Relaxed structures from a DFT study of GaMe3 adsorbed on bare GaP(110)

They can include metastable forms and reference structures, such as a clean host or a free molecule. Learned potentials proposed many of the starting structures, and made any amorphous part.

A slab (C3Ga31H9P30), relaxed in r2SCAN+rVV10 with the first 24 atoms held:
73
Lattice="11.5331 0 0 0 10.8735 0 0 0 29" pbc="T T F"
P 1.923 1.507 5
P 5.767 1.509 5
P 9.61 1.507 5
P 1.922 6.945 5.001
P 5.767 6.945 5
P 9.611 6.945 5.001
Ga 0 0.376 5.609
Ga 3.845 0.375 5.609
Ga 7.688 0.375 5.609
Ga 0 5.812 5.609
Ga 3.845 5.813 5.609
Ga 7.689 5.813 5.609
Ga 1.923 2.694 7.054
Ga 5.767 2.695 7.055
Ga 9.611 2.694 7.054
P 0 4.058 7.123
P 3.844 4.06 7.124
P 7.689 4.06 7.124
Ga 1.922 8.131 7.055
Ga 5.767 8.131 7.055
Ga 9.611 8.131 7.055
P 0 9.496 7.125
P 3.844 9.496 7.125
P 7.689 9.496 7.125
Ga 3.833 0.019 9.031
Ga 7.7 0.008 9.038
Ga 11.532 0.007 9.043
P 1.917 6.802 9.04
P 5.769 6.811 9.037
P 9.614 6.804 9.038
P 1.917 1.397 9.053
P 5.768 1.38 9.05
P 9.614 1.391 9.051
Ga 3.847 5.435 9.056
Ga 7.692 5.428 9.064
Ga 11.529 5.422 9.057
P 3.84 9.468 10.908
P 7.701 9.451 10.921
P 11.519 9.476 10.94
Ga 1.922 2.717 11.042
Ga 9.574 2.725 11.03
Ga 5.799 2.779 10.971
P 3.845 4.088 11.017
P 7.699 4.139 11.015
P 11.524 4.068 11.008
Ga 1.909 8.118 11.019
Ga 5.77 8.098 11.037
Ga 9.613 8.069 11.051
Ga 3.725 0.28 12.447
Ga 7.8 0.263 12.463
Ga 11.531 0.328 12.463
Ga 11.518 5.844 12.527
Ga 3.876 5.884 12.528
P 5.765 1.323 12.918
Ga 7.7 5.608 12.921
P 1.897 1.486 13.102
P 9.629 1.482 13.092
P 1.921 6.976 13.091
P 5.785 7.014 13.083
P 9.613 6.971 13.115
H 6.383 4.01 14.004
H 8.088 3.477 14.406
H 3.666 3.786 14.407
C 7.365 4.291 14.412
Ga 5.732 2.414 15.065
C 4.123 3.492 15.356
H 7.266 4.767 15.387
H 7.841 1.257 15.905
H 3.37 2.928 15.909
H 4.377 4.388 15.925
C 6.865 1.474 16.34
H 6.394 0.529 16.621
H 7.005 2.072 17.241

A slab (C3Ga31H9P30), relaxed in r2SCAN+rVV10 with the first 24 atoms held:
73
Lattice="11.5331 0 0 0 10.8735 0 0 0 29" pbc="T T F"
P 1.923 1.507 5
P 5.767 1.509 5
P 9.61 1.507 5
P 1.922 6.945 5.001
P 5.767 6.945 5
P 9.611 6.945 5.001
Ga 0 0.376 5.609
Ga 3.845 0.375 5.609
Ga 7.688 0.375 5.609
Ga 0 5.812 5.609
Ga 3.845 5.813 5.609
Ga 7.689 5.813 5.609
Ga 1.923 2.694 7.054
Ga 5.767 2.695 7.055
Ga 9.611 2.694 7.054
P 0 4.058 7.123
P 3.844 4.06 7.124
P 7.689 4.06 7.124
Ga 1.922 8.131 7.055
Ga 5.767 8.131 7.055
Ga 9.611 8.131 7.055
P 0 9.496 7.125
P 3.844 9.496 7.125
P 7.689 9.496 7.125
Ga 3.851 0.002 9.046
Ga 7.689 -0.001 9.048
Ga 11.526 0.002 9.046
P 1.922 1.375 9.044
P 5.769 1.383 9.048
P 9.608 1.383 9.048
Ga -0.001 5.443 9.043
Ga 3.845 5.444 9.045
P 1.922 6.82 9.043
P 5.769 6.816 9.046
P 9.608 6.816 9.046
Ga 7.689 5.433 9.053
Ga 1.922 2.736 10.991
Ga 5.758 2.704 11.033
Ga 9.619 2.704 11.033
P 3.849 4.084 10.965
P 7.689 4.061 10.987
P 11.528 4.085 10.964
Ga 1.922 8.107 11.048
Ga 5.768 8.109 11.049
Ga 9.609 8.109 11.049
P 3.845 9.479 10.955
P 7.689 9.481 10.96
P 11.532 9.479 10.956
Ga 3.908 0.329 12.484
Ga 11.469 0.328 12.484
Ga 7.688 0.352 12.472
Ga 7.688 5.816 12.516
Ga 3.847 5.746 12.624
Ga 11.529 5.744 12.627
P 1.922 1.425 12.996
P 5.783 1.503 13.1
P 9.594 1.503 13.099
P 1.921 6.958 13.086
P 5.771 6.951 13.109
P 9.605 6.951 13.11
H 0.025 3.889 13.725
H 3.831 3.888 13.737
C 0.287 4.033 14.786
C 3.557 4.029 14.794
H 0.552 5.069 15.016
H 3.295 5.067 15.022
Ga 1.921 2.896 15.087
H 10.927 3.761 15.35
H 4.444 3.756 15.366
H 1.024 0.919 16.463
H 2.794 0.913 16.47
C 1.911 1.552 16.521
H 1.909 2.045 17.496

A slab (C3Ga31H9P30), relaxed in r2SCAN+rVV10 with the first 24 atoms held:
73
Lattice="11.5331 0 0 0 10.8735 0 0 0 29" pbc="T T F"
P 1.923 1.507 5
P 5.767 1.509 5
P 9.61 1.507 5
P 1.922 6.945 5.001
P 5.767 6.945 5
P 9.611 6.945 5.001
Ga 0 0.376 5.609
Ga 3.845 0.375 5.609
Ga 7.688 0.375 5.609
Ga 0 5.812 5.609
Ga 3.845 5.813 5.609
Ga 7.689 5.813 5.609
Ga 1.923 2.694 7.054
Ga 5.767 2.695 7.055
Ga 9.611 2.694 7.054
P 0 4.058 7.123
P 3.844 4.06 7.124
P 7.689 4.06 7.124
Ga 1.922 8.131 7.055
Ga 5.767 8.131 7.055
Ga 9.611 8.131 7.055
P 0 9.496 7.125
P 3.844 9.496 7.125
P 7.689 9.496 7.125
P 1.919 1.371 9.043
P 5.773 1.351 9.019
P 9.608 1.372 9.037
Ga 7.694 5.449 9.04
Ga 11.532 5.441 9.043
Ga 3.842 5.455 9.037
P 1.919 6.826 9.046
P 9.613 6.825 9.048
Ga 3.838 10.867 9.05
P 5.768 6.828 9.055
Ga 7.704 10.847 9.085
Ga 11.526 10.868 9.052
Ga 5.78 2.722 10.927
P 11.519 4.047 10.949
P 3.839 4.056 10.943
Ga 9.609 2.643 11.043
Ga 1.912 2.699 11.015
P 7.71 4.053 10.952
Ga 1.914 8.139 11.036
Ga 9.579 8.145 11.037
P 3.854 9.489 10.981
P 11.523 9.496 10.98
P 7.694 9.55 11.036
Ga 5.813 8.143 11.053
Ga 3.738 0.371 12.482
Ga 11.494 0.379 12.496
Ga 0 5.791 12.466
Ga 3.832 5.799 12.469
Ga 7.703 5.791 12.487
P 5.793 1.38 12.89
Ga 7.82 0.005 13.019
P 1.877 1.527 13.095
P 9.619 1.525 13.092
P 1.917 6.933 13.082
P 5.764 6.903 13.091
P 9.622 6.926 13.084
H 3.175 3.847 14.296
H 8.211 3.77 14.321
Ga 5.685 3.176 14.379
H 6.72 9.298 14.727
C 7.639 9.883 14.707
H 8.484 9.206 14.841
C 7.399 3.837 15.049
C 3.979 3.866 15.034
H 4.102 4.872 15.44
H 7.303 4.856 15.428
H 7.629 10.6 15.531
H 3.645 3.209 15.844
H 7.703 3.193 15.881

A slab (C3Ga31H9P30), relaxed in r2SCAN+rVV10 with the first 24 atoms held:
73
Lattice="11.5331 0 0 0 10.8735 0 0 0 29" pbc="T T F"
P 1.923 1.507 5
P 5.767 1.509 5
P 9.61 1.507 5
P 1.922 6.945 5.001
P 5.767 6.945 5
P 9.611 6.945 5.001
Ga 0 0.376 5.609
Ga 3.845 0.375 5.609
Ga 7.688 0.375 5.609
Ga 0 5.812 5.609
Ga 3.845 5.813 5.609
Ga 7.689 5.813 5.609
Ga 1.923 2.694 7.054
Ga 5.767 2.695 7.055
Ga 9.611 2.694 7.054
P 0 4.058 7.123
P 3.844 4.06 7.124
P 7.689 4.06 7.124
Ga 1.922 8.131 7.055
Ga 5.767 8.131 7.055
Ga 9.611 8.131 7.055
P 0 9.496 7.125
P 3.844 9.496 7.125
P 7.689 9.496 7.125
P 1.926 1.371 9.043
P 5.77 1.373 9.037
P 9.605 1.351 9.02
Ga 3.846 5.442 9.044
Ga 7.685 5.448 9.041
Ga 0.002 5.453 9.036
P 1.925 6.825 9.046
P 5.765 6.825 9.048
Ga 0.007 10.867 9.05
P 9.61 6.828 9.055
Ga 7.674 10.847 9.085
Ga 3.852 10.868 9.052
Ga 9.598 2.722 10.928
P 3.859 4.046 10.95
P 0.006 4.056 10.944
Ga 5.769 2.643 11.043
Ga 1.933 2.699 11.015
P 7.669 4.052 10.953
Ga 1.931 8.139 11.035
Ga 5.799 8.145 11.037
P 3.855 9.495 10.979
P 11.524 9.489 10.981
P 7.684 9.55 11.036
Ga 9.565 8.143 11.053
Ga 0.108 0.369 12.482
Ga 3.884 0.378 12.496
Ga 0.013 5.8 12.469
Ga 3.846 5.791 12.466
Ga 7.675 5.791 12.488
P 9.586 1.379 12.889
Ga 7.558 0.004 13.019
P 1.969 1.526 13.095
P 5.759 1.525 13.092
P 1.929 6.933 13.082
P 5.757 6.926 13.084
P 9.615 6.903 13.092
H 7.174 3.772 14.323
H 0.669 3.853 14.291
Ga 9.697 3.17 14.383
H 8.662 9.302 14.728
C 7.74 9.883 14.707
H 6.898 9.202 14.839
C 11.405 3.857 15.036
C 7.985 3.835 15.052
H 8.083 4.853 15.433
H 11.28 4.856 15.459
H 7.745 10.599 15.532
H 0.218 3.189 15.832
H 7.676 3.191 15.883

A slab (C3Ga31H9P30), relaxed in r2SCAN+rVV10 with the first 24 atoms held:
73
Lattice="11.5331 0 0 0 10.8735 0 0 0 29" pbc="T T F"
P 1.923 1.507 5
P 5.767 1.509 5
P 9.61 1.507 5
P 1.922 6.945 5.001
P 5.767 6.945 5
P 9.611 6.945 5.001
Ga 0 0.376 5.609
Ga 3.845 0.375 5.609
Ga 7.688 0.375 5.609
Ga 0 5.812 5.609
Ga 3.845 5.813 5.609
Ga 7.689 5.813 5.609
Ga 1.923 2.694 7.054
Ga 5.767 2.695 7.055
Ga 9.611 2.694 7.054
P 0 4.058 7.123
P 3.844 4.06 7.124
P 7.689 4.06 7.124
Ga 1.922 8.131 7.055
Ga 5.767 8.131 7.055
Ga 9.611 8.131 7.055
P 0 9.496 7.125
P 3.844 9.496 7.125
P 7.689 9.496 7.125
Ga -0.001 0.007 9.044
Ga 3.845 0.007 9.044
P 1.922 1.383 9.043
P 5.769 1.379 9.046
P 9.608 1.379 9.046
Ga 3.851 5.439 9.045
Ga 7.689 5.436 9.048
Ga 11.527 5.438 9.044
P 1.922 6.811 9.044
P 5.769 6.819 9.049
P 9.609 6.819 9.049
Ga 7.689 10.87 9.053
Ga 1.922 2.671 11.048
Ga 5.768 2.672 11.049
Ga 9.609 2.672 11.048
P 3.846 4.042 10.955
P 7.689 4.044 10.96
P 11.532 4.042 10.955
Ga 5.758 8.14 11.033
Ga 9.62 8.14 11.033
Ga 1.922 8.172 10.99
P 3.849 9.521 10.964
P 7.689 9.498 10.987
P 11.529 9.522 10.964
Ga 7.689 0.379 12.516
Ga 3.909 5.765 12.484
Ga 7.689 5.789 12.472
Ga 11.468 5.765 12.483
Ga 3.848 0.308 12.626
Ga 11.529 0.308 12.626
P 1.922 6.861 12.996
P 1.922 1.521 13.085
P 5.772 1.514 13.109
P 9.605 1.515 13.109
P 5.783 6.94 13.1
P 9.594 6.94 13.1
H 0.018 9.326 13.728
H 3.825 9.327 13.729
C 0.286 9.469 14.786
C 3.556 9.467 14.789
H 0.551 10.505 15.017
H 3.294 10.503 15.021
Ga 1.92 8.333 15.084
H 4.446 9.191 15.356
H 10.93 9.196 15.355
H 2.803 6.35 16.459
H 1.032 6.355 16.465
C 1.92 6.988 16.517
H 1.925 7.481 17.492

A slab (C3Ga31H9P30), relaxed in r2SCAN+rVV10 with the first 24 atoms held:
73
Lattice="11.5331 0 0 0 10.8735 0 0 0 29" pbc="T T F"
P 1.923 1.507 5
P 5.767 1.509 5
P 9.61 1.507 5
P 1.922 6.945 5.001
P 5.767 6.945 5
P 9.611 6.945 5.001
Ga 0 0.376 5.609
Ga 3.845 0.375 5.609
Ga 7.688 0.375 5.609
Ga 0 5.812 5.609
Ga 3.845 5.813 5.609
Ga 7.689 5.813 5.609
Ga 1.923 2.694 7.054
Ga 5.767 2.695 7.055
Ga 9.611 2.694 7.054
P 0 4.058 7.123
P 3.844 4.06 7.124
P 7.689 4.06 7.124
Ga 1.922 8.131 7.055
Ga 5.767 8.131 7.055
Ga 9.611 8.131 7.055
P 0 9.496 7.125
P 3.844 9.496 7.125
P 7.689 9.496 7.125
Ga 0.001 0.007 9.044
Ga 7.688 0.007 9.045
P 1.925 1.379 9.046
P 5.764 1.379 9.046
P 9.611 1.383 9.043
Ga 0.007 5.438 9.044
Ga 3.845 5.436 9.048
Ga 7.683 5.439 9.046
P 1.925 6.819 9.049
P 5.764 6.819 9.049
P 9.611 6.811 9.044
Ga 3.845 10.87 9.053
Ga 1.925 2.672 11.048
Ga 5.765 2.673 11.049
Ga 9.611 2.671 11.048
P 0.002 4.042 10.955
P 3.845 4.045 10.96
P 7.688 4.043 10.955
Ga 1.914 8.14 11.033
Ga 5.776 8.14 11.033
Ga 9.612 8.172 10.991
P 0.005 9.522 10.964
P 3.845 9.498 10.987
P 7.685 9.521 10.965
Ga 3.845 0.379 12.516
Ga 0.065 5.765 12.483
Ga 3.845 5.789 12.472
Ga 7.625 5.766 12.484
Ga 0.005 0.308 12.626
Ga 7.686 0.309 12.625
P 9.612 6.861 12.996
P 1.929 1.515 13.109
P 5.762 1.515 13.109
P 9.612 1.521 13.085
P 1.939 6.94 13.1
P 5.751 6.94 13.1
H 7.709 9.327 13.734
H 11.518 9.327 13.726
C 7.98 9.465 14.793
C 11.25 9.471 14.785
H 8.241 10.502 15.025
H 10.984 10.507 15.014
Ga 9.617 8.334 15.085
H 0.607 9.2 15.353
H 7.092 9.188 15.362
H 8.746 6.347 16.465
H 10.517 6.356 16.458
C 9.628 6.988 16.517
H 9.63 7.479 17.493

A slab (C3Ga31H9P30), relaxed in r2SCAN+rVV10 with the first 24 atoms held:
73
Lattice="11.5331 0 0 0 10.8735 0 0 0 29" pbc="T T F"
P 1.923 1.507 5
P 5.767 1.509 5
P 9.61 1.507 5
P 1.922 6.945 5.001
P 5.767 6.945 5
P 9.611 6.945 5.001
Ga 0 0.376 5.609
Ga 3.845 0.375 5.609
Ga 7.688 0.375 5.609
Ga 0 5.812 5.609
Ga 3.845 5.813 5.609
Ga 7.689 5.813 5.609
Ga 1.923 2.694 7.054
Ga 5.767 2.695 7.055
Ga 9.611 2.694 7.054
P 0 4.058 7.123
P 3.844 4.06 7.124
P 7.689 4.06 7.124
Ga 1.922 8.131 7.055
Ga 5.767 8.131 7.055
Ga 9.611 8.131 7.055
P 0 9.496 7.125
P 3.844 9.496 7.125
P 7.689 9.496 7.125
Ga 0 -0.001 9.048
Ga 3.838 0.002 9.046
Ga 7.696 0.002 9.046
P 1.92 1.383 9.048
P 5.767 1.375 9.044
P 9.614 1.383 9.048
Ga 3.843 5.444 9.044
Ga 7.69 5.444 9.044
P 1.919 6.816 9.046
P 5.767 6.82 9.043
P 9.614 6.816 9.046
Ga 0 5.432 9.052
Ga 1.931 2.704 11.033
Ga 5.767 2.736 10.991
Ga 9.602 2.704 11.033
P 0 4.061 10.987
P 3.84 4.085 10.964
P 7.694 4.085 10.964
Ga 1.921 8.109 11.049
Ga 5.767 8.107 11.048
Ga 9.613 8.109 11.048
P 0 9.481 10.96
P 3.844 9.479 10.955
P 7.69 9.479 10.955
Ga 3.78 0.329 12.484
Ga 7.754 0.329 12.484
Ga 0 0.352 12.472
Ga 0.001 5.816 12.515
Ga 3.841 5.745 12.625
Ga 7.693 5.745 12.626
P 5.767 1.424 12.996
P 1.906 1.504 13.1
P 9.628 1.503 13.099
P 1.917 6.951 13.11
P 5.767 6.958 13.086
P 9.617 6.951 13.109
H 3.866 3.891 13.731
H 7.671 3.891 13.728
C 4.134 4.03 14.79
C 7.403 4.031 14.788
H 4.397 5.066 15.023
H 7.139 5.067 15.019
Ga 5.77 2.895 15.085
H 3.245 3.755 15.358
H 8.293 3.758 15.355
H 4.891 0.91 16.461
H 6.662 0.914 16.458
C 5.775 1.548 16.515
H 5.775 2.038 17.492

A slab (C3Ga31H9P30), relaxed in r2SCAN+rVV10 with the first 24 atoms held:
73
Lattice="11.5331 0 0 0 10.8735 0 0 0 29" pbc="T T F"
P 1.923 1.507 5
P 5.767 1.509 5
P 9.61 1.507 5
P 1.922 6.945 5.001
P 5.767 6.945 5
P 9.611 6.945 5.001
Ga 0 0.376 5.609
Ga 3.845 0.375 5.609
Ga 7.688 0.375 5.609
Ga 0 5.812 5.609
Ga 3.845 5.813 5.609
Ga 7.689 5.813 5.609
Ga 1.923 2.694 7.054
Ga 5.767 2.695 7.055
Ga 9.611 2.694 7.054
P 0 4.058 7.123
P 3.844 4.06 7.124
P 7.689 4.06 7.124
Ga 1.922 8.131 7.055
Ga 5.767 8.131 7.055
Ga 9.611 8.131 7.055
P 0 9.496 7.125
P 3.844 9.496 7.125
P 7.689 9.496 7.125
P 1.928 1.351 9.019
P 5.763 1.373 9.037
P 9.607 1.371 9.043
Ga 3.848 5.449 9.04
Ga 7.687 5.442 9.044
Ga 11.531 5.454 9.036
P 5.768 6.825 9.048
P 9.607 6.826 9.046
Ga 11.526 10.867 9.05
P 1.923 6.828 9.055
Ga 3.859 10.847 9.085
Ga 7.681 10.868 9.052
Ga 1.934 2.722 10.927
P 7.673 4.047 10.95
P 11.526 4.056 10.943
Ga 5.763 2.644 11.043
Ga 9.599 2.699 11.015
P 3.864 4.053 10.952
Ga 5.734 8.145 11.037
Ga 9.602 8.139 11.035
P 0.009 9.49 10.981
P 7.677 9.496 10.98
P 3.848 9.551 11.037
Ga 1.968 8.143 11.053
Ga 7.647 0.379 12.496
Ga 11.425 0.371 12.482
Ga 3.857 5.791 12.488
Ga 7.687 5.792 12.466
Ga 11.52 5.8 12.469
P 1.945 1.381 12.89
Ga 3.973 0.006 13.019
P 5.773 1.525 13.092
P 9.563 1.526 13.095
P 1.918 6.903 13.092
P 5.776 6.926 13.084
P 9.604 6.934 13.082
H 4.356 3.768 14.328
H 10.854 3.849 14.286
Ga 1.83 3.176 14.379
H 2.868 9.304 14.728
C 3.79 9.885 14.708
H 4.632 9.204 14.84
C 0.121 3.863 15.029
C 3.541 3.84 15.052
H 0.241 4.865 15.445
H 3.445 4.861 15.426
H 3.784 10.602 15.532
H 11.314 3.199 15.831
H 3.841 3.2 15.889

The free adsorbate (C3GaH9), relaxed in r2SCAN+rVV10:
13
C3GaH9
Ga 0 -0.007 0.017
C 1.694 0.806 -0.545
H 1.872 0.571 -1.598
H 2.547 0.438 0.024
H 1.66 1.894 -0.467
C -1.687 0.81 -0.56
H -2.544 0.455 0.013
H -1.865 0.559 -1.61
H -1.646 1.898 -0.499
C -0.007 -1.624 1.124
H -0.898 -2.232 0.962
H 0.88 -2.239 0.963
H -0.006 -1.328 2.178
